r2SCAN+D3(BJ) gives a 2D sheet of aluminum thiophosphate [C2/m] (2 layers thick) a hole effective mass (harmonic mean over directions) of 1.054 m₀.